Simulation summary

formula; space group; system; theory; remark; result; observed
Al5N3As2; I4/mmm; -; SOGGA; -; enthalpy of formation -0.28 eV per atom; -
ZrRuSi; Ima2; -; r²SCAN+SOC; -; computed bandgap 0.00 eV; ZrRuSi (Fe2P type, P-62m): band gap = 0 eV (a metal, no gap)
Zn3Al2O6; R3m; -; vdW-DF-cx; doubtful: it includes the strain energy of another functional's geometry; enthalpy of formation -2.24 eV per atom; -
AgPd2Zn; Fm-3m; started as Fm-3m; optB88-vdW; -; enthalpy of formation -0.28 eV per atom; -
CaBi2O6; P-31m; -1% equibiaxial strain in (10-10); PET-MAD-S 1.6+D3(BJ) (machine-learned potential); -; "strain energy per atom 1.219 meV per atom; average in-plane stress (tensile positive) -1.373 GPa"; -
RaMnSeO6; P312; P = 6 GPa; r²SCAN; -; volume 13.5 Å^3/atom; -
CrFePt6; P4/mmm; -1.6% equibiaxial strain in (110); r²SCAN; -; magnetic moment 1.01 Bohr magnetons per atom; -
Sr3Sb2O4Te2; R-3m; -; rVV10; -; effective mass of electrons 0.46 m_e; -
B4NP2As; Pm; -; r²SCAN; without LO-TO splitting; top zone-centre optical mode 890 cm⁻¹; -
CaMgPb2P4; Aem2; -; r²SCAN; -; enthalpy of formation -0.25 eV per atom; -
Mg2Mn2S3Te; Cm; ↑↑↓ spin order; PBEsol; -; average nearest-neighbour interatomic distance 2.452 Å; -
YZr2Au3; P4/mmm; -; PET-OMAD-S (machine-learned potential); -; "Hill-averaged shear modulus GH 15.43 GPa; E_Hill 44.27 GPa; elastic stiffness constant C11 120.3 GPa; elastic stiffness constant C12 117.2 GPa; elastic stiffness constant C13 105.1 GPa; elastic stiffness constant C33 126.4 GPa"; -
Ge3Pb2C3; P-6m2; -; r²SCAN+rVV10; -; average DOS within approximately ±0.2 eV of the Fermi level 0.411 states/eV per atom; -
CrTi2HfN4; R3m; at 8 GPa; PBEsol; -; "cell parameter a 3.018 Å; cell length c 28.46 Å; density ρ 8.481 g/cc; average nearest-neighbour interatomic distance 2.091 Å; minimum distance from Ti to its nearest neighbors 2.094 Å; longest Ti bond length in the first coordination shell 2.117 Å"; -
SrMg2Cd6; Immm; -; MACE-MPA-0 (machine-learned potential); without LO-TO splitting; top zone-centre optical mode 177 cm⁻¹; -
PtGe4; P3_121; -; BEEF-vdW; -; enthalpy of formation -0.07 eV per atom; -